Calculated properties

NiSi(010) (clean surface, Pnma indexing, b = shortest axis), surface Ni atom (bonded to 5 Si, and to In of the adsorbate; 0.1 Å below the adsorbate-free surface's top heavy atom) beside intact adsorbed InMe3, θ = 0.89 nm⁻²
functional: PBEsol ΔSCF on r²SCAN+rVV10 geometries
remark: its lab check passed, but had no case like this; the thin slab distorts; the surface is metastable, as it has a lower form; partly dissociated, with a bond stretched by over 18%; at best metastable, as a reacted form is lower
core-level Ni 2p3/2 binding-energy shift (relative to the substrate's own line): -0.54 eV